Compound; Symmetry; Functional; Remark; Result; experiment
monoclinic RbSnCl2F; Cm; DFT (r2SCAN); -; magnetic moment 0.00 μ_B/atom; -
SrAg2Br4; I422; TASK; -; excess of the minimum direct energy gap over Eg (DFT, TASK functional) 0.30 eV; -
TiGaPo; P4/nmm; r2SCAN+rVV10; -; "D_calc 8.62 g/cm3; decomposition energy (negative if stable) 161 meV/atom; cohesive energy of the solid 3.83 eV/atom; density of states at the Fermi level 0.51 per eV per atom"; -
hexagonal Pa5SiSb3; P6_3/mcm; r2SCAN+rVV10; -; bulk modulus 113 GPa; -
K2Cd2O3; P21/c; hybrid DFT (HSE06); -; "calculated minimum direct band gap 1.93 eV; D_calc 4.53 g/cm3; decomposition energy (negative if stable) -17 meV/atom"; -
C54 niobium disilicide; -; r2SCAN+rVV10, for its lowest face; -; "surface energy γ 2.07 J m-2; workfunction ϕ 5.03 eV"; NbSi2 (P6222): work function = 4.34 eV
rhombohedral strontium hexafluorosilicate (SrSiF6); R-3m; DFT (r2SCAN); without LO-TO splitting; top zone-centre optical mode 727 cm^-1; -
tetragonal LiMnSb; P4/nmm; r2SCAN+rVV10, averaged at 300 K; -; direction-averaged hole mass 0.75 mₑ; -